Computed values

r2SCAN+rVV10 gives the reaction Si-O + HCl → Si-Cl + H-O of one molecule with one Si-O bond in a-SiOₓ (x = 1.75, Si40O70 model) (one selected typical bond of 1.62 Å, first shell of 3 O and 1 Si around the attacked Si and 2 Si around the departing O, whose bond angle is 156°) (remark: this method missed its lab check on reaction energies; the glass is a bond-switching model) a ΔGr (T = 25 °C, pi = 1 bar for every gas) of 1.58 eV, a ΔGr (T = 400 °C, pi = 1 bar for every gas) of 2.17 eV and a ΔGr (T = 900 °C, pi = 1 bar for every gas) of 2.93 eV.
r2SCAN+rVV10 predicts that the reaction Ti-O + HBr → Ti-Br + H-O of one molecule with one Ti-O bond in amorphous TiO2 network (at a typical Ti–O–Ti linkage of 155°, breaking bond 1.77 Å, target Ti bonded to 6 O, leaving O to 2 Ti) (remark: this method missed its lab check on reaction energies; a learned potential made the glass; other bonds change too; the search is unsure in glasses with a metal; the molecule splits at another bond first; the attacked bond doesn't fully break) has a ΔGr (T = 25 °C, pi = 1 bar for every gas) of 2.41 eV, a ΔGr (T = 400 °C, pi = 1 bar for every gas) of 3.06 eV and a ΔGr (T = 900 °C, pi = 1 bar for every gas) of 3.90 eV.
r2SCAN+rVV10 predicts that the reaction Hf-O + HBr → Hf-Br + H-O of one molecule with one Hf-O bond in amorphous HfSiO4 network (at one 2.01 Å bond selected for a low transition-state energy, attacked Hf coordinated by 6 O, leaving O by 1 Si and 1 Hf, Hf–O–Si angle 103°) (remark: this method missed its lab check on reaction energies; a learned potential made the glass; other bonds change too; the search is unsure in glasses with a metal; the molecule falls apart with no barrier; the attacked bond doesn't fully break) has a ΔGr (T = 25 °C, pi = 1 bar for every gas) of -0.20 eV, a ΔGr (T = 400 °C, pi = 1 bar for every gas) of 0.38 eV and a ΔGr (T = 900 °C, pi = 1 bar for every gas) of 1.13 eV.
r2SCAN+rVV10 predicts that the reaction Si-O + HCl → Si-Cl + H-O of one molecule with one Si-O bond in SiO2 (amorphous, ordinary density, from bond switching) (one scissile bond of 1.62 Å selected for a low-lying transition state, with 4 O around the target Si and 2 Si around the leaving O, whose other bond is at 122° to it) (remark: this method missed its lab check on reaction energies; the glass is a bond-switching model; the attacked bond doesn't fully break) has a ΔGr (T = 25 °C, pi = 1 bar for every gas) of 0.75 eV, a ΔGr (T = 400 °C, pi = 1 bar for every gas) of 1.35 eV and a ΔGr (T = 900 °C, pi = 1 bar for every gas) of 2.11 eV.
r2SCAN+rVV10 predicts that the reaction C=C + HBr → C(Br)-CH of one molecule with one C=C bond in hydrogenated a-C containing 36 atom % H (C96H54 supercell) (at one 1.37 Å bond picked for a low product, with the attacked C bonded to 1 H and 2 C, and the double bond's other C to 3 C at angles of 108° and 127° to the bond) (remark: this method missed its lab check on reaction energies; the glass is a bond-switching model) has a ΔGr (T = 25 °C, pi = 1 bar for every gas) of -1.15 eV, a ΔGr (T = 400 °C, pi = 1 bar for every gas) of -0.53 eV and a ΔGr (T = 900 °C, pi = 1 bar for every gas) of 0.27 eV.
r2SCAN+rVV10 gives the reaction W-O + HBr → W-Br + H-O of one molecule with one W-O bond in amorphous WO3 network (representative 1.69 Å W–O bond, attacked W with 5 O neighbours, leaving O with 1 W neighbours) (remark: this method missed its lab check on reaction energies; a learned potential made the glass; its cells are open ones, with large voids; the search is unsure in glasses with a metal; the attacked bond doesn't fully break) a ΔGr (T = 25 °C, pi = 1 bar for every gas) of 0.32 eV, a ΔGr (T = 400 °C, pi = 1 bar for every gas) of 0.90 eV and a ΔGr (T = 900 °C, pi = 1 bar for every gas) of 1.65 eV.
r2SCAN+rVV10 predicts that the reaction Mg-O + NH3 → Mg-NH2 + H-O of one molecule with one Mg-O bond in amorphous MgSiO3 network (single typical site, bond length 1.96 Å, first shell of target Mg: 4 O, of leaving O: 1 Si and 3 Mg, angles to the bond at O: 90°, 95°, 156°) (remark: this method missed its lab check on reaction energies; a learned potential made the glass; other bonds change too; the search is unsure in glasses with a metal; the attacked bond doesn't fully break) has a ΔGr (T = 25 °C, pi = 1 bar for every gas) of 1.87 eV, a ΔGr (T = 400 °C, pi = 1 bar for every gas) of 2.52 eV and a ΔGr (T = 900 °C, pi = 1 bar for every gas) of 3.35 eV.
r2SCAN+rVV10 gives the reaction Y-O + NH3 → Y-NH2 + H-O of one molecule with one Y-O bond in amorphous Y2O3 (at one 2.19 Å bond picked for a low transition state, with the attacked Y bonded to 6 O, and the leaving O to 3 Y at angles of 113° and 124° to the bond) (remark: this method missed its lab check on reaction energies; a learned potential made the glass; other bonds change too; the search is unsure in glasses with a metal; the attacked bond doesn't fully break; includes a lasting rearrangement of the glass) a ΔGr (T = 25 °C, pi = 1 bar for every gas) of 0.05 eV, a ΔGr (T = 400 °C, pi = 1 bar for every gas) of 0.64 eV and a ΔGr (T = 900 °C, pi = 1 bar for every gas) of 1.37 eV.
r2SCAN+rVV10 gives the reaction In-O + HF → In-F + H-O of one molecule with one In-O bond in amorphous InGaZnO4 network (at one 2.2 Å bond chosen for a low-lying TS, where the attacked In has 5 O neighbors and the leaving O has 2 Zn and 2 In, at 103°, 104° and 105° to the bond) (remark: this method missed its lab check on reaction energies; a learned potential made the glass; other bonds change too; the search is unsure in glasses with a metal; the molecule falls apart with no barrier; includes a lasting rearrangement of the glass) a ΔGr (T = 25 °C, pi = 1 bar for every gas) of -0.66 eV, a ΔGr (T = 400 °C, pi = 1 bar for every gas) of -0.10 eV and a ΔGr (T = 900 °C, pi = 1 bar for every gas) of 0.63 eV.
r2SCAN+rVV10 predicts that the reaction Ga-O + H2S → Ga-SH + H-O of one molecule with one Ga-O bond in amorphous Ga2O3 network (single reaction site chosen for low ETS and low E_product, 1.79 Å bond, first shell of attacked Ga: 4 O, of leaving O: 2 Ga, θ(Ga–O–Ga) = 103°) (remark: this method missed its lab check on reaction energies; a learned potential made the glass; other bonds change too; the search is unsure in glasses with a metal; the molecule falls apart with next to no barrier; the attacked bond doesn't fully break) has a ΔGr (T = 25 °C, pi = 1 bar for every gas) of -0.48 eV, a ΔGr (T = 400 °C, pi = 1 bar for every gas) of 0.13 eV and a ΔGr (T = 900 °C, pi = 1 bar for every gas) of 0.91 eV.
r2SCAN+rVV10 predicts that the reaction Nb-O + NH3 → Nb-NH2 + H-O of one molecule with one Nb-O bond in amorphous Nb2O5 network (for one 1.86 Å Nb–O bond selected for low product energy, attacked Nb coordinated by 5 O, leaving O by 2 Nb, Nb–O–Nb angle 110°) (remark: this method missed its lab check on reaction energies; a learned potential made the glass; other bonds change too; the search is unsure in glasses with a metal; the attacked bond doesn't fully break; counted from a lower form of the glass) has a ΔGr (T = 25 °C, pi = 1 bar for every gas) of -0.50 eV, a ΔGr (T = 400 °C, pi = 1 bar for every gas) of 0.13 eV and a ΔGr (T = 900 °C, pi = 1 bar for every gas) of 0.91 eV.
r2SCAN+rVV10 gives the reaction Si-O + H2 → Si-H + H-O of one molecule with one Si-O bond in amorphous Zn2SiO4 (at one 1.61 Å bond picked as typical, with the attacked Si bonded to 4 O, and the leaving O to 1 Si and 2 Zn at angles of 118° and 148° to the bond) (remark: this method missed its lab check on reaction energies; a learned potential made the glass; the search is unsure in glasses with a metal; reducing the cations instead may be far more favourable; the attacked bond doesn't fully break) a ΔGr (T = 25 °C, pi = 1 bar for every gas) of 1.73 eV, a ΔGr (T = 400 °C, pi = 1 bar for every gas) of 2.22 eV and a ΔGr (T = 900 °C, pi = 1 bar for every gas) of 2.88 eV.